LiGeNO (R3m, rhombohedral) / DFT-PBEsol / calculated Eg 2.41 eV
Ag2Ga2SeTe3 (C2, monoclinic) / DFT-HSE06 / calculated Eg 1.21 eV
indium gallium aluminum nitride InGa2Al2N5 (R3m, rhombohedral) / DFT-HSE06 / calculated Eg 2.09 eV
Si3GeSn2 (P3m1, trigonal), -2.25% biaxial strain in (0001), no Poisson relaxation / DFT (LDA) (remark: doubtful: the gap is so narrow that the bands may be crossed or inverted) / calculated Eg 0.07 eV